[PBE] TaOsGe (F-43m): density ρ = 13.37 g/cm³, E_compound − E_competing phases = 118 meV/atom, energy of cohesion = 6.85 eV atom⁻¹, DOS at the Fermi level = 1.31 per eV per atom
[r2SCAN] Bi2Ni3Mn2O12 (R-3): density ρ = 7.51 g/cm³, E_compound − E_competing phases = 147 meV/atom, energy of cohesion = 4.39 eV atom⁻¹
[r²SCAN+rVV10] K2CdSiTe4 (I-42m): density ρ = 4.66 g/cm³, E_compound − E_competing phases = -30 meV/atom, energy of cohesion = 3.00 eV atom⁻¹
[r²SCAN+rVV10] Pb3O4 (Pnnm): density ρ = 9.13 g/cm³, E_compound − E_competing phases = 96 meV/atom, energy of cohesion = 4.06 eV atom⁻¹; vs experimental value: Pb3O4 (minium, P42/mbc): density = 9.07 g/cm³ (298 K); Pb3O4 (tetragonal, P42/mbc): cohesive energy = 3.3927 eV per atom (0 K)
[r2SCAN] LaPtP (P-6m2): density ρ = 9.52 g/cm³, E_compound − E_competing phases = 5 meV/atom, energy of cohesion = 5.88 eV atom⁻¹, DOS at the Fermi level = 0.40 per eV per atom
[r2SCAN] TlCuO2 (R-3m): density ρ = 8.15 g/cm³, E_compound − E_competing phases = 100 meV/atom, energy of cohesion = 3.57 eV atom⁻¹, DOS at the Fermi level = 0.26 per eV per atom
[r2SCAN] Cu4SbTe3 (Pmm2): density ρ = 6.72 g/cm³, energy of cohesion = 3.13 eV atom⁻¹, DOS at the Fermi level = 0.343 per eV per atom
[r²SCAN+rVV10] Tl3TaSe4 (I-43m): density ρ = 7.55 g/cm³, energy of cohesion = 3.95 eV atom⁻¹
[r2SCAN] K3BaFeO3 (Cmcm): density ρ = 3.38 g/cm³, energy of cohesion = 3.83 eV atom⁻¹
[PBE] CrNbS2Cl4 (Fdd2): density ρ = 2.96 g/cm³, E_compound − E_competing phases = 112 meV/atom, energy of cohesion = 3.89 eV atom⁻¹
[r2SCAN] Mn3Ir4 (Immm): density ρ = 16.18 g/cm³, E_compound − E_competing phases = 35 meV/atom, energy of cohesion = 5.83 eV atom⁻¹, DOS at the Fermi level = 0.61 per eV per atom
[r2SCAN] TeO3 (Imma): density ρ = 5.99 g/cm³, E_compound − E_competing phases = 51 meV/atom, energy of cohesion = 3.58 eV atom⁻¹; vs experimental value: TeO3 (α): density = 5.08 g/cm³
[r²SCAN+rVV10] Sr3CaO4 (Cmmm): density ρ = 4.71 g/cm³, E_compound − E_competing phases = 27 meV/atom, energy of cohesion = 5.51 eV atom⁻¹
[r²SCAN+rVV10] Co3VSe4 (R3m): density ρ = 5.58 g/cm³, E_compound − E_competing phases = 54 meV/atom, energy of cohesion = 4.29 eV atom⁻¹
[r²SCAN+rVV10] FeSeCl8 (Cm): density ρ = 2.70 g/cm³, E_compound − E_competing phases = 74 meV/atom, energy of cohesion = 2.48 eV atom⁻¹
[r²SCAN+rVV10] Li2Zr6Ru3Cl6 (R-3): density ρ = 5.30 g/cm³, E_compound − E_competing phases = 273 meV/atom, energy of cohesion = 5.16 eV atom⁻¹, DOS at the Fermi level = 0.56 per eV per atom
[PBE+D3] AgSe2O5 (I-4): density ρ = 3.73 g/cm³, DOS at the Fermi level = 0.49 per eV per atom
[r2SCAN] Pd3Al (Pm-3m): density ρ = 9.91 g/cm³, E_compound − E_competing phases = 50 meV/atom, energy of cohesion = 4.57 eV atom⁻¹, DOS at the Fermi level = 0.74 per eV per atom
[PBE] YMgCu4 (F-43m): density ρ = 6.43 g/cm³, E_compound − E_competing phases = -33 meV/atom, energy of cohesion = 3.54 eV atom⁻¹, DOS at the Fermi level = 0.42 per eV per atom
[r2SCAN] Co2SnGeS6 (P42cm): density ρ = 3.65 g/cm³, energy of cohesion = 3.86 eV atom⁻¹
[r2SCAN] AgOCN (P21/m): density ρ = 4.18 g/cm³, E_compound − E_competing phases = 231 meV/atom, energy of cohesion = 4.81 eV atom⁻¹; vs experimental value: density = 4 g/cm³ (cyanate)
[r²SCAN+U] K3NiF6 (P21/c): density ρ = 3.04 g/cm³, E_compound − E_competing phases = 4 meV/atom
[r²SCAN+rVV10] Mg3Sb2 (P4_2/nmc): density ρ = 3.61 g/cm³, E_compound − E_competing phases = 13 meV/atom, energy of cohesion = 2.69 eV atom⁻¹; vs experimental value: Mg3Sb2 (P-3m1): density = 4.088 g/cm³ (298 K)
[r2SCAN] Ni2O3 (C2/m): density ρ = 5.98 g/cm³, energy of cohesion = 4.56 eV atom⁻¹, DOS at the Fermi level = 0.30 per eV per atom; vs experimental value: Ni2O3 (phase not stated): density = 4.8 g/cm³